DFT results

Within HSEsol, w-boron nitride is found to have a net magnetization of 0.00 Bohr magnetons per atom.
Within r2SCAN+U+rVV10, orthorhombic LiCuO<sub>2</sub> [#59] is found to have a net magnetization of 0.00 Bohr magnetons per atom.
Within r²SCAN, RbKCu2Te2 [P2/m] is found to have a net magnetization of 0.00 Bohr magnetons per atom.
orthorhombic Ir<sub>8</sub>Pd<sub>3</sub>Hg<sub>3</sub>ZnGa<sub>3</sub>Al<sub>6</sub> [#25] was studied in r²SCAN, where its net magnetization equals 0.00 Bohr magnetons per atom.
Within r²SCAN, cubic Nd<sub>3</sub>AcCu<sub>4</sub>O<sub>12</sub> [#204] (remark: 4f moments left out) is found to have a net magnetization of 0.00 Bohr magnetons per atom.
tetragonal Cr<sub>5</sub>B<sub>4</sub> [#131] was studied in GGA-PBEsol, where its net magnetization equals 0.00 Bohr magnetons per atom.
Within r2SCAN+rVV10, monoclinic GdSb<sub>8</sub>(BF<sub>3</sub>)<sub>2</sub>(BF<sub>4</sub>)<sub>5</sub>F<sub>38</sub> [#8] (remark: the magnetic order is undecided) is found to have a net magnetization of 0.09 Bohr magnetons per atom.
Within r²SCAN, monoclinic Li<sub>8</sub>TlPb<sub>2</sub>BiO<sub>12</sub> [#5] is found to have a net magnetization of 0.00 Bohr magnetons per atom.
Within PBE0, trirutile Ta<sub>2</sub>VO<sub>6</sub> is found to have a net magnetization of 0.00 Bohr magnetons per atom.
trigonal Zn<sub>9</sub>Mn<sub>9</sub>N<sub>17</sub> [#156] was studied in r²SCAN, where its net magnetization equals 0.57 Bohr magnetons per atom.
Within r2SCAN+rVV10, BaSn30MoSe32 [P1] is found to have a net magnetization of 0.00 Bohr magnetons per atom.
Within r2SCAN+D4, monoclinic CuAl<sub>2</sub>O<sub>3</sub>(OH) [#14] is found to have a net magnetization of 0.00 Bohr magnetons per atom.
trigonal Mg<sub>2</sub>ZnO<sub>3</sub> [#164] was studied in r²SCAN, where its net magnetization equals 0.00 Bohr magnetons per atom.
SrSO4 [Cmcm] was studied in HSE, where its net magnetization equals 0.00 Bohr magnetons per atom.
Within r²SCAN, trigonal Tb<sub>4</sub>Zr<sub>2</sub>N<sub>5</sub> [#164] (remark: 4f moments left out) is found to have a net magnetization of 0.00 Bohr magnetons per atom.
Within HSE, Ca2Y2Mn2O9 [P321] (remark: the magnetic order is undecided) is found to have a net magnetization of 0.00 Bohr magnetons per atom.